Formula  Space group  Case  Theory  Remark  Result  lab value
In3Ga2AlN6  Cm  -  PET-MAD-S 1.6 (machine-learned potential)  -  lowest optical phonon at the zone centre (negative if imaginary) 92.95 cm⁻¹  -
Cu6Pt  R-3m  -  PET-OMat-S (machine-learned potential)  -  lowest optical phonon at the zone centre (negative if imaginary) 41.24 cm⁻¹  -
Hg4SSe3  Pm  -  GGA-PBE  -  lowest optical phonon at the zone centre (negative if imaginary) 20.07 cm⁻¹  -
InAlAsSb  R3m  -1.2% biaxial strain in the (0001) plane  PET-OMAD-S (machine-learned potential)  -  lowest optical phonon at the zone centre (negative if imaginary) 42.55 cm⁻¹  -
yttrium oxyselenide  P-3m1  uniaxial strain ε = -1% along [0001]  GGA-PBE  -  lowest optical phonon at the zone centre (negative if imaginary) 134.9 cm⁻¹; mean electronic relative permittivity 5.527  -
InGaPAs  R3m  +1.5% uniaxial strain along [0001]  PET-OMat-S (machine-learned potential)  -  lowest optical phonon at the zone centre (negative if imaginary) 56.31 cm⁻¹  -
1T-tin diselenide  P-3m1  -  rev-vdW-DF2  -  lowest optical phonon at the zone centre (negative if imaginary) 117.7 cm⁻¹  -
Cu2Ir  P-3m1  -  PET-OMat-S (machine-learned potential)  -  lowest optical phonon at the zone centre (negative if imaginary) 85.37 cm⁻¹  -
CoCu3  Pmmm  -  MEAM (force field)  -  lowest optical phonon at the zone centre (negative if imaginary) 115.6 cm⁻¹  -
GaInN2  R-3m  under 8 GPa pressure  MACE-MPA-0 (machine-learned potential)  -  lowest optical phonon at the zone centre (negative if imaginary) 121.6 cm⁻¹  -
C3Si  P3m1  +1.2% shear strain between [0001] and [1-100]  GGA-PBEsol  -  lowest optical phonon at the zone centre (negative if imaginary) 317.6 cm⁻¹; mean electronic relative permittivity 7.332; long-wavelength refractive index (mean over directions) 2.708  -
Zn4Hg4S7Se  P3m1  uniaxial strain ε = -1.5% along [0001]  Stillinger-Weber (force field)  -  lowest optical phonon at the zone centre (negative if imaginary) 24.59 cm⁻¹  -
HgCd4Se5  I-4  -  MACE-MPA-0 (machine-learned potential)  -  lowest optical phonon at the zone centre (negative if imaginary) 33.97 cm⁻¹  -
AlYSi2O7  C2  -  MACE-MPA-0 (machine-learned potential)  -  lowest optical phonon at the zone centre (negative if imaginary) 110.5 cm⁻¹  -
WTiO5  I4mm  -  PET-OMat-S (machine-learned potential)  -  lowest optical phonon at the zone centre (negative if imaginary) -177.7 cm⁻¹  -
Mo2Se3Te  P3m1  (0001) biaxial strain, ε = -1.5%  PBE+D3(BJ)  -  lowest optical phonon at the zone centre (negative if imaginary) 31.31 cm⁻¹  -
Hf3Si3N8  R3  -  PET-OMat-S+D3(BJ) (machine-learned potential)  -  lowest optical phonon at the zone centre (negative if imaginary) 82.26 cm⁻¹  -
hafnium silicate  P-6m2  (10-10) biaxial strain, ε = -2%  GGA-PBEsol  -  lowest optical phonon at the zone centre (negative if imaginary) -79.40 cm⁻¹; mean electronic relative permittivity 2.266; long-wavelength refractive index (mean over directions) 1.506  unstrained HfSiO4 (phase not stated): electronic permittivity 3.8
ZnCdSe2  R3m  (0001) biaxial strain, ε = +4.5%  GGA-PBEsol  -  lowest optical phonon at the zone centre (negative if imaginary) 42.91 cm⁻¹  -
Cu2OSe  R-3m  -  revPBE  -  lowest optical phonon at the zone centre (negative if imaginary) -75.42 cm⁻¹  -
Na2BaS2  P-3m1  -  MACE-MPA-0 (machine-learned potential)  -  lowest optical phonon at the zone centre (negative if imaginary) 103.2 cm⁻¹  -
SnZr2WS8  C2/m  -  PET-OMAD-S (machine-learned potential)  -  lowest optical phonon at the zone centre (negative if imaginary) 48.76 cm⁻¹  -
ScTlS2  P63/mmc  -  r²SCAN  -  lowest optical phonon at the zone centre (negative if imaginary) 33.32 cm⁻¹; mean electronic relative permittivity 7.900; long-wavelength refractive index (mean over directions) 2.811  -
Bi2Se2Te  -  sheet, -0.8% biaxial strain in its plane  DFT-LDA  -  lowest optical phonon at the zone centre (negative if imaginary) 43.39 cm⁻¹  -
Cu3Sn  P63/mmc  -1.5% uniaxial strain along [1-100]  GGA-PBEsol  -  lowest optical phonon at the zone centre (negative if imaginary) 85.91 cm⁻¹  -
Sn2SeTe  R-3m  -  GGA-PBE  -  lowest optical phonon at the zone centre (negative if imaginary) -33.14 cm⁻¹  -
cubic SrMoO3  Pm-3m  -  PBEsol+U  -  lowest optical phonon at the zone centre (negative if imaginary) 104.5 cm⁻¹  -
InSc2N3  P-3m1  (0001) biaxial strain, ε = -1.2%  GGA-PBE  -  lowest optical phonon at the zone centre (negative if imaginary) 117.8 cm⁻¹  -
AuCu3-type In3Y  -  -  r²SCAN  -  lowest optical phonon at the zone centre (negative if imaginary) 90.66 cm⁻¹  -
ZnMgO2  R-3m  uniaxial strain ε = -1% along [1-100]  GGA-PBEsol  -  lowest optical phonon at the zone centre (negative if imaginary) 159.9 cm⁻¹  -
Mn3S2Se  I-4m2  -  PET-OMat-S (machine-learned potential)  not the ground state  lowest optical phonon at the zone centre (negative if imaginary) 70.42 cm⁻¹  -
cobalt chloride  -  2D slab, both in-plane lattice constants changed by +2.4%  r²SCAN  -  lowest optical phonon at the zone centre (negative if imaginary) 156.3 cm⁻¹  -